First-principles data

B on N's site in wurtzite GaN [P63mc] (charge -1, 1 unpaired electron) was studied in DFT-r2SCAN, where its B displacement from the ideal lattice site equals 0.02 Å.

Within DFT-r2SCAN, B substituting for Ga (B(Ga)) in α-Ga2O3 [R-3c, #167] (relaxed off-site B configuration, +4 charge state) is found to have a B displacement from the ideal lattice site of 0.97 Å.